C3Cr2Th2 (space group C2/m, monoclinic) was studied in PBEsol, where its shear modulus equals 74 GPa and its Young's modulus equals 193 GPa.